First-principles data

According to r²SCAN, Hf3O9Pb2Sn (space group Cmmm) (remark: doubtful: two programs disagree under PBEsol) has an index of refraction at 193 nm of 2.407. At the r²SCAN level, AlO3Ru (space group Pm-3m) shows an index of refraction at 193 nm of 2.115. According to r²SCAN, F8TaTl (space group Amm2) (remark: doubtful: two programs disagree under PBEsol) has an index of refraction at 193 nm of 1.733 and an Im(ñ) at 193 nm of 0.312. According to PBEsol, Cl4K2RbTl (space group P2/m) has an index of refraction at 193 nm of 1.484, an Im(ñ) at 193 nm of 0.779 and a n∞ (orientational average) of 1.678. At the PBEsol level, Pt2Si3 (space group P6_3/mmc) (+1% uniaxial strain along [11-20]) (remark: doubtful: two programs disagree under PBEsol) shows an index of refraction at 193 nm of 2.099. At the PBEsol level, K2BaPtO4 (space group I-4m2) (+2% biaxial strain in the (001) plane) shows an index of refraction at 193 nm of 2.411 and an Im(ñ) at 193 nm of 1.151. According to r²SCAN, BeMg2Te3 (space group Cmc2_1) (remark: doubtful) has an index of refraction at 193 nm of 1.777. At the PBEsol level, LiCu3ZrTe4 (space group P-43m) shows an index of refraction at 193 nm of 2.077, an Im(ñ) at 193 nm of 2.039, a n∞ (orientational average) of 2.960 and a Δn (ne − no) of 0.000.